crystal & method & remark & thermochemical threshold at 0 K [eV] \\
\hline
gas-phase dissociative ionization e⁻ + LaH(NMe2)2 → LaH(NMe2) + NMe2⁺ (rearranged) + 2 e⁻ & ωB97M-V//ωB97X-D3(BJ) & not checked against measurements & 9.38 \\